DFT results

r2SCAN+rVV10 gives LaRhSb2 (No. 129) an absorption of a small sphere in water (400 to 700 nm) of 19 μm²/μm³ and an absorption of a small sphere in water (700 to 1350 nm) of 6.3 μm²/μm³.

r2SCAN+U predicts that AgCuF4 (No. 140) has a site moments (Ag) of 0.51 μB, a site moments (Cu) of -0.69 μB and a site moments (F) of 0.04 μB.

r²SCAN predicts that La4Ag3In (No. 166) has a volume of 28.6 Å³ per atom.

HSE predicts that SrFeO2I (No. 12) has a sizes of the largest moments within atomic spheres (Fe) of 3.86 μB and a sizes of the largest moments within atomic spheres (O) of 0.13 μB.